{"compound": "N7 O14 Ti15", "space_group": "#146", "method": "r²SCAN", "calculated band gap [eV]": 0.0}
{"compound": "Ga1 Te3 Y4", "space_group": "#63", "method": "r²SCAN", "net magnetic moment [μB per atom]": 0.0}
{"compound": "Hf10 La4 S20 Se6 Sr2 Tl1", "space_group": "#12", "method": "r²SCAN", "volume [Å³ per atom]": 25}
{"compound": "Na1 Sb1 Sr2 Te1(001) surface", "space_group": "#129", "method": "r2SCAN+rVV10", "surface energy [J/m²]": 0.4}